First-principles data

clean Pt(111), one impact of a neutral 14.3 eV Xe atom, angle to normal: 45°, impact parameters: 0.92 Å and 1.05 Å (two top-layer Pt atoms), slab temperature: 0 K, depth origin: topmost host atom, positive downward; r²SCAN molecular dynamics (remark: one trajectory, not a mean); kinetic energy of the projectile at t = 87.2 fs: 5.71 eV; kinetic energy of the projectile at t = 94.9 fs: 4.59 eV; kinetic energy of the projectile at t = 139.2 fs: 6.50 eV; kinetic energy of the projectile at t = 180.9 fs: 6.67 eV; kinetic energy of the projectile at t = 201.6 fs: 6.64 eV; kinetic energy of the projectile at t = 243.4 fs: 6.57 eV